[r2SCAN] MgBeSi₂As₄ in I4̄, No. 82: shear modulus = 43.6 GPa, Young's modulus (Y) = 109 GPa, transverse contraction ratio = 0.25, ρ_calc = 3.82 g/cm³, bulk modulus = 73.4 GPa, elastic anisotropy index Aᵁ = 0.43